Re on W's site in 2H-WSe2 [P63/mmc] (net spin 0 μB at charge +1 and 1 μB at charge 0) was studied in DD-r²SCAN (remark: probably too deep), where its (1+/0) charge transition level above the VBM equals 1.08 eV and its donor ionization energy (1+/0) equals 0.37 eV.

A nearest-neighbor Al_Sc–N_O pair in cubic Sc2O3 [No. 206] (ground-state configuration in each charge state) was studied in HSE06 hybrid DFT (remark: the pair may not be bound; not checked against measurements), where its acceptor ionization energy (0/1-) equals 2.45 eV, its ∂(ε(0/-1) − E_VBM)/∂P equals 7 meV/GPa and its pressure coefficient of the energy separation from the (0/-1) level up to the CBM equals 1 meV/GPa.

Within r²SCAN+rVV10 on r²SCAN geometries, an extra Ag atom in organosilicate glass (SiCOH) with two methyl groups to three Si (mean over cells' lowest sites) (remark: not checked against measurements; the glass is a bond-switching model) is found to have a (1+/0) charge transition level above the VBM of 3.81 eV and an acceptor ionization energy (0/1-) of 4.55 eV.

Within HSE06 hybrid DFT, a nearest-neighbor V_C–H_i pair in C [No. 227] (total magnetic moment 0 μB for q = +1 and 1 μB for q = 0) (remark: may be a broken-symmetry spin state) is found to have a (1+/0) charge transition level above the VBM of 0.56 eV and a donor ionization energy (1+/0) of 4.73 eV.

The point defect Al_Ge in alpha-quartz GeO2 (total magnetic moment 2 μB for q = +1 and 1 μB for q = 0, metastable configuration at q = +1) was studied in HISS (remark: this method missed its lab check), where its (1+/0) charge transition level above the VBM equals 1.08 eV and its donor ionization energy (1+/0) equals 5.83 eV.

Pt on Ta's site in Ta3N5 [Cmcm] (on the 8f site with 6 N neighbours at a mean 2.09 Å) was studied in HSE06 hybrid DFT (remark: spin-orbit coupling matters here, and is left out; less sure for a partly filled d or f shell), where its (3+/1-) charge transition level above the VBM equals 1.02 eV and its (3+/1-) charge transition level below the CBM equals 1.25 eV.

Within HSE06 hybrid DFT, W on Hf's site next to interstitial H in HfZrO4 [Pc] (net spin 1 μB at charge -2 and 0 μB at charge -3, in a metastable form at charge -3) is found to have a (2-/3-) charge transition level above the VBM of 5.29 eV and a (2-/3-) charge transition level below the CBM of 0.33 eV.

Within DD-RSH-CAM, the point defect Be_Si in Si2CN4 [No. 41] (remark: a charge may not be stable) is found to have a (3+/2+) charge transition level above the VBM of 0.02 eV, a (3+/2+) charge transition level below the CBM of 7.44 eV, a (2+/1+) charge transition level above the VBM of 0.27 eV and a (2+/1+) charge transition level below the CBM of 7.19 eV.

The point defect Pd_Si in hafnon (HfSiO4) was studied in G0W0 from r²SCAN + r²SCAN relaxation energies (remark: less sure for a partly filled d or f shell; the host's gap may be too narrow; not converged with the cell's size; not checked against measurements), where its (1+/0) charge transition level above the VBM equals 1.73 eV, its acceptor ionization energy (0/1-) equals 2.78 eV, its (1-/2-) charge transition level above the VBM equals 4.22 eV and its (2-/3-) charge transition level above the VBM equals 5.47 eV.

Within DD-r²SCAN, a nearest-neighbor Nb_Zr–Y_Zr pair in monoclinic ZrO2 [No. 14] (ground-state configuration in each charge state) (remark: its two charges lie on unlike sites or axes; not checked against measurements) is found to have an acceptor ionization energy (0/1-) of 4.39 eV, a ∂(ε(0/-1) − E_VBM)/∂P of 18 meV/GPa and a pressure coefficient of the energy separation from the (0/-1) level up to the CBM of -16 meV/GPa.

Within DD-PBE0 on r²SCAN geometries, an additional ruthenium atom in the amorphous CaMgSi2O6 matrix (mean of per-cell minimum-energy sites) (remark: not checked against measurements; a learned potential made the glass) is found to have a (4+/3+) charge transition level above the VBM of 2.03 eV, a (3+/2+) charge transition level above the VBM of 3.29 eV, a (2+/1+) charge transition level above the VBM of 5.01 eV, a (1+/0) charge transition level above the VBM of 5.04 eV and an acceptor ionization energy (0/1-) of 5.36 eV.

Within HSE06 hybrid DFT, a nearest-neighbor N_Ge–V_Ge pair in Ge (ground-state configuration in each charge state) (remark: the spin is unsure) is found to have a (1-/2-) charge transition level above the VBM of 0.45 eV, a ∂(ε(-1/-2) − E_VBM)/∂P of -3 meV/GPa and a pressure coefficient of the energy separation from the (-1/-2) level up to the CBM of 54 meV/GPa.